C36 Laves phase TiCr₂ / DFT (r2SCAN) / width of hyperbolic range: 0.00 eV / mean interband ε2 from 800 to 2500 nm: 53
Ba₄SbOTe in Cmcm / r2SCAN+rVV10 / width of hyperbolic range: 0.00 eV / mean interband ε2 from 800 to 2500 nm: 4.9
Mg4Ag5Al in P4/mmm / DFT (r2SCAN) / width of hyperbolic range: 0.00 eV / mean interband ε2 from 800 to 2500 nm: 15
Cu₁₀Al₃ in P6₃/m / DFT (r2SCAN) / width of hyperbolic range: 0.00 eV / mean interband ε2 from 800 to 2500 nm: 28
CuInGa3 in P21/m / DFT (r2SCAN) / width of hyperbolic range: 0.00 eV / mean interband ε2 from 800 to 2500 nm: 104
Sc₃RhCu in Cmcm / DFT (r2SCAN) / width of hyperbolic range: 0.00 eV / mean interband ε2 from 800 to 2500 nm: 38
Y6Mg5Bi in Immm / DFT (r2SCAN) / width of hyperbolic range: 0.00 eV / mean interband ε2 from 800 to 2500 nm: 27
YIn in Pnma / DFT (r2SCAN) / width of hyperbolic range: 0.00 eV / mean interband ε2 from 800 to 2500 nm: 31
Nb₅VRu₂ in I4/mmm / DFT (r2SCAN) / width of hyperbolic range: 0.00 eV / mean interband ε2 from 800 to 2500 nm: 55
LaAu₂Bi in P6₃/mmc / r2SCAN+rVV10 / width of hyperbolic range: 0.00 eV / mean interband ε2 from 800 to 2500 nm: 39
Ca₈Pd₃Pt₂ in Cmmm / DFT (r2SCAN) / width of hyperbolic range: 0.00 eV / mean interband ε2 from 800 to 2500 nm: 33
V₂Ni₈Ge in C2/m / DFT (r2SCAN) / width of hyperbolic range: 0.00 eV / mean interband ε2 from 800 to 2500 nm: 58
Ti₄NbSiSb₂ in I4/mcm / DFT (r2SCAN) / width of hyperbolic range: 0.00 eV / mean interband ε2 from 800 to 2500 nm: 40
LaScW₂C₃ in Cm / DFT (r2SCAN) / width of hyperbolic range: 0.00 eV / mean interband ε2 from 800 to 2500 nm: 36
SrPd₆Ge₄ in P-6m2 / DFT (r2SCAN) / width of hyperbolic range: 0.00 eV / mean interband ε2 from 800 to 2500 nm: 42
Ba₂Rh₄BiSb₃ in P-4m2 / DFT (r2SCAN) / width of hyperbolic range: 0.00 eV / mean interband ε2 from 800 to 2500 nm: 31